{"formula": "amorphous InGaZnO₄ with a low mass density of 5.53 g cm⁻³", "case": "In atom (neighbours O at 2.07, 2.10, 2.27, 2.39 and 2.44 Å; nearest metal Zn at 3.14 Å; 2.1 Å from the defect) with the most spin in its sphere at an O vacancy with one H 2.1 Å away (charge 0; as H on metal; the missing O was bonded to 2 In and 1 Zn; the metals nearest to the vacant site are In at 2.1 Å, In at 2.1 Å, Zn at 2.4 Å, Zn at 3.6 Å and Zn at 3.6 Å)", "xc": "HSE06 on r²SCAN geometries", "remark": "a learned potential made the glass; the structure isn't a minimum in HSE06; it may ionize in a larger cell; this form is never the stable one in HSE06", "s-projected atomic spin population (PAW sphere) [electrons]": 0.123, "p contribution to the atom's net spin in its projector augmented-wave (PAW) sphere [electrons]": 0.059, "d-projected spin population within the atomic PAW sphere [electrons]": 0.005}
{"formula": "amorphous Ga-Zn mixed oxide with a molar Ga-to-Zn ratio of 1:1", "case": "Ga atom (neighbours O at 1.82, 1.83, 1.83 and 1.86 Å; nearest metal Ga at 3.00 Å; 4.67 Å from the defect) at an O vacancy holding one H (charge 0; as H on metal; the missing O was bonded to 3 Ga; nearest metals Ga at 1.9 Å, Ga at 2.0 Å, Ga at 2.4 Å, Zn at 2.9 Å and Zn at 3.4 Å)", "xc": "r2SCAN", "remark": "a learned potential made the glass; it may ionize in a larger cell; this form is never the stable one in HSE06", "s-projected atomic spin population (PAW sphere) [electrons]": 0.006, "p contribution to the atom's net spin in its projector augmented-wave (PAW) sphere [electrons]": 0.003, "d-projected spin population within the atomic PAW sphere [electrons]": 0.001}
{"formula": "amorphous In-Ga-Zn-O (In:Ga:Zn = 1:1:2)", "case": "Zn atom (neighbours O at 1.90 and 1.95 Å; nearest metal Ga at 2.82 Å; 1.78 Å from the defect) at an O vacancy with one H 3.4 Å away (charge 0; as H on metal; the missing O was bonded to 1 Ga and 3 Zn; the metals nearest to the vacant site are Zn at 1.8 Å, Ga at 1.8 Å, Zn at 2.9 Å, Zn at 3.4 Å and Zn at 3.4 Å)", "xc": "HSE06 on r²SCAN geometries", "remark": "a learned potential made the glass; this form is never the stable one in HSE06", "s-projected atomic spin population (PAW sphere) [electrons]": 0.063, "p contribution to the atom's net spin in its projector augmented-wave (PAW) sphere [electrons]": 0.057, "d-projected spin population within the atomic PAW sphere [electrons]": 0.014}
{"formula": "amorphous In-Ga mixed oxide with a molar In-to-Ga ratio of 1:2", "case": "In atom (neighbours O at 2.06, 2.10, 2.14, 2.18 and 2.28 Å; nearest metal Ga at 3.06 Å; 3.8 Å from the defect) at an O vacancy holding one H (charge 0; as H on metal; the missing O was bonded to 4 In; nearest metals In at 2.0 Å, In at 2.3 Å, In at 2.4 Å, Ga at 3.4 Å and Ga at 3.6 Å)", "xc": "r2SCAN", "remark": "a learned potential made the glass; it may ionize in a larger cell; this form is never the stable one in HSE06", "s-projected atomic spin population (PAW sphere) [electrons]": 0.011, "p contribution to the atom's net spin in its projector augmented-wave (PAW) sphere [electrons]": 0.000, "d-projected spin population within the atomic PAW sphere [electrons]": 0.000}